Simulation summary

[DFT-r2SCAN] NbCoSi (Pnma, orthorhombic): average Bader volume of Nb = 13.4 Å^3, average Bader volume of Co = 12.5 Å^3, average Bader volume of Si = 13.7 Å^3
[DFT-r2SCAN] SrPd3AgAu (P-6m2): spectral width of the hyperbolic regime = 0.00 eV, mean imaginary dielectric constant ε₂ due to interband transitions at wavelengths of 800 to 2500 nm = 26
[DFT-r2SCAN] Y2ZnC (P63/mmc, hexagonal): wavelength of the reflectance dip = 720 nm, reflectivity at the dip = 43 %
[DFT-r2SCAN] SrMgSi2 (Pnma): NN Si–Si separation = 2.34 Å, closest Mg–Si contact distance = 2.71 Å, closest Sr–Si contact distance = 3.10 Å